Computed values

HSE06 hybrid DFT predicts that a Mg_Sn center in rutile tin dioxide (charge +1, spin 3/2, about Cs symmetry, nucleus: Sn with 6 O at 2.00 to 2.18 Å, 2.18 Å from the atom with the most spin, mean of 2 alike) (remark: a lower, rearranged state exists; the ground state is unsure; the isotropic part lacks core polarization) has a smallest-magnitude principal value of the ¹¹⁹Sn hyperfine tensor of 36.9 MHz, a ¹¹⁹Sn HFC tensor principal value (second largest in magnitude) of 38.9 MHz and a largest-magnitude ¹¹⁹Sn A-tensor principal component of 43.9 MHz.

HSE06 hybrid DFT gives the V_O-Sn_Hf associate in baddeleyite-type hafnium oxide (charge -1, spin 1/2, on the O site with 3 Hf at a mean 2.08 Å, about C1 symmetry, nucleus: Sn with 3 O at 2.12 to 2.44 Å, part of the defect and with the most spin) (remark: the isotropic part lacks core polarization) a smallest-magnitude principal value of the ¹¹⁹Sn hyperfine tensor of -9234 MHz, a ¹¹⁹Sn HFC tensor principal value (second largest in magnitude) of -9265 MHz and a largest-magnitude ¹¹⁹Sn A-tensor principal component of -10170 MHz.